First-principles data

| Formula | Space group | Case | Method | Remark | Result |
|---|---|---|---|---|---|
| TiAl2 | I41/amd | - | r2SCAN | - | superconducting transition temperature for μ* = 0.10 0.00 K; superconducting transition temperature for μ* = 0.16 0.00 K |
| Mg2ScNbO6 | R3 | at 300 K | r2SCAN | - | cubic force at classical thermal amplitudes (% of harmonic) 15; four-phonon percentage of the total scattering rate of heat-carrying phonons 3; coherence contribution to lattice thermal conductivity in percent 5 |
| Sc3AlO | Cmcm | - | r2SCAN | - | resistivity temperature coefficient α at room temperature 0.39 % per K; resistivity ρ at T = 77 K 4.1 micro-ohm cm; resistivity of a 8 nm nanowire along the most favorable of the three axes at room temperature 24 micro-ohm cm; current-weighted electron mean free path at room temperature 4.4 nm; Drude scattering time τ at room temperature 12 fs; electronic contribution to the thermal conductivity at room temperature (Wiedemann–Franz law) 19 W/mK |
| VCa₂F₈ | C2/m, monoclinic | - | r2SCAN+U | has imaginary modes | largest imaginary phonon frequency -26 cm-1; phonon cutoff frequency 775 cm-1; highest Γ-point LO phonon wavenumber 775 cm-1 |